Computed values

At the HSE06 hybrid DFT level, a (110)-oriented film of GaNi$_2$Zr (about 8 Å thick, with Ge for the outermost Ga) shows a work function Φ of 3.67 eV.